Simulation summary

When an In atom (bonded to 6 O; 3.48 Å from the defect) at an O vacancy holding one H (charge -1; as H on metal; the missing O was bonded to 2 In and 1 Zn; nearest metals In at 1.8 Å, In at 1.8 Å, Zn at 2.0 Å, Ga at 3.0 Å and Ga at 3.4 Å) in amorphous InGaZnO4 (cooled at 3 K/ps) is calculated with LAK on r2SCAN geometries (remark: such values missed their lab check, which had only other elements; a learned potential made the glass; metals trap two of the electrons, and in HSE06 such forms are almost never as stable as charge +1), the C_Q (e²qQ/h) of ¹¹⁵In is -140 MHz.